Calculated properties

rock salt AlN, no applied stress or strain / LDA (remark: the same calculation in r2SCAN+rVV10 missed its lab check) / total energy relative to the wurtzite structure: 194.0 meV per formula unit
Yb-doped layered hexagonal AlN (16.7% of cation sites, layers held flat), relaxed lattice parameters and positions (zero stress), one Al$_{40}$Yb$_8$N$_{48}$ SQS, no configurational averaging / HSE06 on r2SCAN+rVV10 geometries (remark: not checked against measurements) / total energy relative to the wurtzite structure: 213.2 meV per formula unit
zinc blende ZnO doped with 8.33% Sr on the cation sites, relaxed lattice parameters and positions (zero stress), one Zn$_{44}$Sr$_4$O$_{48}$ SQS, no configurational averaging / GGA-PBEsol (remark: not checked against measurements) / total energy relative to the wurtzite structure: 18.1 meV per formula unit
zinc blende Al$_{0.83}$Sc$_{0.17}$N doped with 8.33% Lu on the cation sites, relaxed lattice parameters and positions (zero stress), one Al$_{36}$Sc$_8$Lu$_4$N$_{48}$ SQS, no configurational averaging / r2SCAN+rVV10 (remark: not checked against measurements) / total energy relative to the wurtzite structure: 91.4 meV per formula unit